First-principles data

PBEsol gives the band of the bend of OH bonded to Ga (2 modes per cell) at the reacting site before the step Ga-O-H* + HfCl4 → Ga-O-HfCl3* + HCl (earlier: GaMe3 binds at O-H and loses Me as CH4, then H2O replaces the grafted group's Me with OH, releasing CH4 (twice)) on (101) surface of α-cristobalite SiO₂ with 4.9 Q³ silanols/nm² (computational cell 1.6 nm² in area) (remark: such values missed their lab check in r2SCAN+rVV10; another conformer than in r2SCAN+rVV10) a harmonic wavenumber (intensity-weighted mean) of 884 cm-1.